Calculated properties

## AgAu2GeSr, (010) slab, ~9 Å slab cut parallel to {100} of the tetragonal parent structure, with Sn occupying the outermost Ge sites
DFT-PBEsol results
mean distance to the nearest neighbour: 2.722 Å
height between the outermost atoms: 8.340 Å
distance from a replaced site to the nearest atom of the rest of the film: 2.657 Å

## tetragonal InSe4Sn2(110) (space group I-42d), thickness t = 3.5 Å
MS-B86bl results
remark: doubtful
work function: 4.9 eV

## trigonal AsBaO6Sb (space group P312)
MACE-MPA-0 (machine-learned potential) results
formation energy: -2.0 eV/atom

## Cu3Ti-type Cu3Sn(001), thickness t = 9.6 Å
DFT (r2SCAN) results
density of states within about 0.2 eV of the Fermi level: 0.360 states/eV per atom

## hexagonal AsNTi2 (space group P6_3/mmc), lead dopant on a titanium site, 1 out of 16
hybrid DFT (HSE06) results
density of states within about 0.4 eV of the Fermi level: 0.319 states/eV per atom

## orthorhombic Ni3RhSi2(010) (space group Pmc2_1), thickness t = 13.8 Å
DFT (r2SCAN) results
surface energy: 2.3 J/m2

## tetragonal Hf2MnNi9 (space group P4/mmm)
DFT-PBEsol results
density of states within about 0.4 eV of the Fermi level: 0.741 states/eV per atom
spin polarisation near the Fermi level: 19.60 %
largest spin moment on one atom: 3.291 μB

## CoIn2NiSb2, (11-20) slab, ~9 Å thick ({110} of the parent cubic lattice)
optPBE-vdW results
work function: 4.6 eV

## L12 PtNi3 (space group Pm-3m), (111) surface, 6.2 Å film
HSEsol results
calculated band gap: 0.0 eV

## monoclinic Ba2Li2S5Zr (space group C2/m), zinc dopant on a lithium site, 1 out of 6
DFT (r2SCAN) results
substitution energy: 1.3 eV

## BaSr2Te3 (space group C2/c)
DFT (r2SCAN) results
volume: 40 Å³/atom

## orthorhombic OSr2Te(010) (space group Cmcm), thickness t = 14.6 Å
HISS results
calculated smallest direct gap: 1.631 eV

## trigonal Hf3S6Se4Zr2 (space group P3m1), neutral hafnium vacancy (next to 6 Se), 45-atom cell, chemical potentials of the pure elements
MACE-MPA-0+D3(BJ) (machine-learned potential) results
formation energy: 7.1 eV

## tetragonal CaGe2PdPt (space group I-4m2), neutral germanium vacancy, 25-atom supercell
HISS results
density of states within about 0.4 eV of the Fermi level: 0.318 states/eV per atom

## trigonal Al6CoCu2Rh(11-20) (space group P3m1), thickness t = 8.1 Å
vdW-DF3-opt2 results
remark: doubtful
density of states within about 0.2 eV of the Fermi level: 0.464 states/eV per atom

## tetragonal NNb8 (space group P4_2/mnm), carbon dopant on a nitrogen site, 1 out of 4
HISS results
density of states within about 0.4 eV of the Fermi level: 0.700 states/eV per atom

## auricupride (AuCu3)
OFR2 results
density of states within about 0.4 eV of the Fermi level: 0.284 states/eV per atom

## MnFe2Ni (space group P3m1), (11-20) surface, 6.1 Å film
DFT-PBEsol results
remark: doubtful
net magnetic moment: 1.9 μB/atom

## monoclinic Br4HgTi2 (space group C2/m), neutral mercury-on-titanium antisite defect, 28-atom supercell
DFT-PBEsol results
net spin moment of the cell: 0.000 μB

## Zr3Ir2RhGa3 (space group P-62m)
hybrid DFT (HSE06) results
calculated band gap: 0.0 eV

## tetragonal PbTe3 (space group P4/mmm)
SG4 results
density of states within about 0.4 eV of the Fermi level: 0.444 states/eV per atom

## monoclinic Cl7FGe2Sn (space group Cm)
r2SCAN+rVV10 results
mean distance from F to its nearest neighbour: 2.068 Å
mean distance from Cl to its nearest neighbour: 2.388 Å

## tetragonal GaPd2SiSr (space group P4/nmm), neutral palladium vacancy (4-fold site), 40-atom supercell
DFT (r2SCAN) results
mean outward shift of the defect site's first shell of neighbours: -0.015 Å
largest shift of a host atom: 0.076 Å

## Sn3TeSe8, P substituting for Se (next to 3 Sn) in a sheet, 1 in 24
DFT (LDA) results
work function: 5.8 eV